[DFT-PBEsol] benitoite-type BaSi4O9, Be replacing Si (4-fold site), 1 in every 8 substituted: total spin magnetic moment of the cell = 1.97 Bohr magnetons, largest local magnetic moment (spin contribution) = 0.435 Bohr magnetons
[GW (G₀W₀@r2SCAN)] SrMnTeO6 [P312, #149], neutral Kr at an interstitial site, 27-atom simulation cell: computed max. energy gap near EF = 3.728 eV, computed electronic gap between occupied and empty levels = 3.728 eV